First-principles data

Within GGA-PBE, Sc2In3AlN6 (Fmmm) (Fmmm order with 67% unlike pairs) is found to have an energy relative to the Pmmm order of -2.342 meV/atom.